Computed values

Formula	Space group	Theory	E_form [eV per atom]
Al₄NAsSb₂	P3m1, no. 156	PET-OMat-S (machine-learned potential)	-0.13
Sc₃CoAg₂	P4/mmm, no. 123	DFT-PBEsol	-0.31
Mn₂SiGe	P2₁, no. 4	DFT-PBEsol	-0.36
LaScO3	P2/c	DFT-PBEsol	-3.45